DFT results

## O7 Sn8 Te1 [Cm, no. 8]
r²SCAN+rVV10 results
mean distance from the O site to its 3 nearest neighbours: 2.131 Å